Calculated properties

TaZrMn2O8 [Cmmm] was studied in r2SCAN+U, where its magnetization M equals 0.00 Bohr magnetons per atom. CuBi2F12 [P-1] was studied in r2SCAN+U+rVV10, where its magnetization M equals 0.00 Bohr magnetons per atom. Within r2SCAN+U, Ba2Mn3Se6O18 [P2_1/c] is found to have a magnetization M of 0.00 Bohr magnetons per atom. Rh4Mn3Si [I4/mmm] was studied in r2SCAN, where its magnetization M equals 1.67 Bohr magnetons per atom. CsCeC2O6 [C2/c] was studied in r2SCAN+U, where its magnetization M equals 0.10 Bohr magnetons per atom. Within r2SCAN+rVV10, Bi2CsCl8 [Cmmm] is found to have a magnetization M of 0.00 Bohr magnetons per atom. Within r2SCAN, RhMnCrSi [F-43m] is found to have a magnetization M of 0.50 Bohr magnetons per atom. Within r2SCAN, GaYSr [Cmcm] is found to have a magnetization M of 0.00 Bohr magnetons per atom. Within r2SCAN+U+rVV10, VCuRb2Br6 [P-3m1] is found to have a magnetization M of 0.20 Bohr magnetons per atom. Ba2InGe [P21/m] was studied in r2SCAN, where its magnetization M equals 0.00 Bohr magnetons per atom. In2CoLa6 [C2/m] was studied in r2SCAN, where its magnetization M equals 0.00 Bohr magnetons per atom. Ti2Sc2SbAs [I4mm] was studied in r2SCAN, where its magnetization M equals 0.00 Bohr magnetons per atom.